[LDA] BiSb3Se2Te4 (R3m) (remark: doubtful: it includes the strain energy of another functional's geometry): formation enthalpy = -0.2 eV atom⁻¹
[r²SCAN] NaInRe2O8 (I-4): formation enthalpy = -1.8 eV atom⁻¹
[MACE-MPA-0 (machine-learned potential)] AlB2-type VB2: formation enthalpy = -0.7 eV atom⁻¹ [expt.: formation enthalpy = -203.67 kJ/mol, or -0.70363 eV/atom (298 K)]
[PBE+D3] CuSbF2Br2 (P4mm) (remark: doubtful: it includes the strain energy of another functional's geometry): formation enthalpy = -1.2 eV atom⁻¹
[PBE+U] CuNiInF6 (P42nm): formation enthalpy = -2.3 eV atom⁻¹
[GGA-PBE] Ta2NbSi6 (C222) (remark: doubtful: it includes the strain energy of another functional's geometry): formation enthalpy = -0.5 eV atom⁻¹
[GGA-PBE] ordered Cs0.5Rb0.5PbI3 (P4/mmm) (remark: doubtful: it includes the strain energy of another functional's geometry): formation enthalpy = -1.1 eV atom⁻¹
[PET-OMat-S (machine-learned potential)] CuCoNiAl (F-43m) (remark: not the ground state): formation enthalpy = -0.2 eV atom⁻¹
[PBE+U] EuVSi3 (P6_3/mmc): formation enthalpy = -0.4 eV atom⁻¹
[PW91] Nb3V3SnGe (Pmm2) (remark: doubtful: it includes the strain energy of another functional's geometry): formation enthalpy = -0.1 eV atom⁻¹
[PET-MAD-S 1.6 (machine-learned potential)] VTi3Si4 (Pm): formation enthalpy = -0.7 eV atom⁻¹
[PET-OMat-S (machine-learned potential)] FeSe (Fm-3m) (remark: not the ground state; doubtful: it includes the strain energy of another functional's geometry): formation enthalpy = 0.1 eV atom⁻¹ [expt.: FeSe (P4/nmm): formation enthalpy = -69 kJ/mol (298 K)]
[GGA-PBEsol] ordered Ga1.5Al0.5NSb (Cmm2): formation enthalpy = -0.1 eV atom⁻¹
[GGA-PBEsol] SrSc2ZrO6 (Pmc2_1): formation enthalpy = -3.4 eV atom⁻¹
[MACE-MPA-0 (machine-learned potential)] Pd5CdSe (P4/mmm): formation enthalpy = -0.3 eV atom⁻¹
[GGA-PBE] KTiHf2O6 (Fm-3m): formation enthalpy = -2.4 eV atom⁻¹
[GGA-PBEsol] Ag10Cu2Sn3Sb (Pm): formation enthalpy = 0.0 eV atom⁻¹
[r²SCAN] Mn2CoPd (P4/mmm) (remark: doubtful: it includes the strain energy of another functional's geometry): formation enthalpy = -0.3 eV atom⁻¹
[GGA-PBEsol] Ta2W3CN4 (Cm): formation enthalpy = -0.7 eV atom⁻¹
[GGA-PBE] Nd6Ni13Al4 (Im-3m): formation enthalpy = -0.4 eV atom⁻¹
[rev-vdW-DF2] ordered VS0.5Se0.5Te (P3m1): formation enthalpy = -0.5 eV atom⁻¹
[MACE-MPA-0 (machine-learned potential)] GeSc4Te7 (P-3m1) (remark: doubtful: it includes the strain energy of another functional's geometry): formation enthalpy = -1.0 eV atom⁻¹
[r2SCAN+rVV10] B2NSb (P-6m2): formation enthalpy = 1.6 eV atom⁻¹
[r²SCAN] B2 CoFe (Pm-3m): formation enthalpy = -0.2 eV atom⁻¹
[PBE+U] TlMn4Ni3O12 (Im-3): formation enthalpy = -1.5 eV atom⁻¹
[GGA-PBEsol] TiNbMoSi6 (P2): formation enthalpy = -0.6 eV atom⁻¹
[r²SCAN] TiMoN2 (R-3m) (remark: doubtful: it includes the strain energy of another functional's geometry): formation enthalpy = -1.1 eV atom⁻¹
[r²SCAN] SrZnF4 (Cmc2_1): formation enthalpy = -3.4 eV atom⁻¹
[r2SCAN+rVV10] GaAl2Sb3 (Imm2): formation enthalpy = -0.2 eV atom⁻¹
[LDA] Co2NiSi6 (Immm): formation enthalpy = -0.6 eV atom⁻¹
[PET-MAD-S 1.6 (machine-learned potential)] Pb2HgS3 (P-3m1): formation enthalpy = -0.5 eV atom⁻¹
[optB88-vdW] ZrSn2Se6 (C2/m): formation enthalpy = -0.6 eV atom⁻¹